Simulation summary

Formula; Case; Functional; Conduction band minimum below the vacuum level [eV]
cubic diamond (carbon); (111) surface plane, 18.5 Å film, hydrogen-capped; PBE0@PBE; 0.46